Simulation summary

Pt(110)/m-HfO$_2$(001) (P21/c)/Pt(110) capacitor under short-circuit boundary conditions, 8 cation planes, clamped to the polar-phase lattice, diad axis a along the polar phase's long axis, fcc platinum electrodes lattice-matched to the film, ideally abrupt, monodomain | r2SCAN+rVV10 (remark: not checked against measurements) | lowest eigenvalue of the in-plane strain tensor of the electrode matched to the film (tension positive) -6.2 % | highest eigenvalue of the in-plane strain tensor of the electrode matched to the film (tension positive) -4.5 %